DFT results

Compound; Space group; Method; Remark; Formation energy [eV per atom]; observed
Ba₂Br₂CN₂; C2/m; vdW-DF3-opt2; -; -1.6; -
Co5Ni4Ag3; Cm; PBEsol; -; 0.2; -
Ba₄Cu₈Se₅Te₃; Pm; r2SCAN; doubtful: it includes the strain energy of another functional's geometry; -1.0; -
vanadium(III) chloride; C2/m; MACE-MPA-0 (machine-learned potential); doubtful: it includes the strain energy of another functional's geometry; -1.4; VCl3 (R-3): formation enthalpy -580.7 kJ/mol (298 K)
AlCo₂Cu₃Ni₆; Immm; MACE-MPA-0 (machine-learned potential); -; -0.1; -
Ca₂Pd₆Sn; P3̄m1; HSE06; doubtful: it includes the strain energy of another functional's geometry; -0.7; -
C₄NbScZr₂; Imma; r²SCAN+rVV10; -; -0.9; -
AgIn₂Ni; Imm2; PBEsol; -; -0.1; -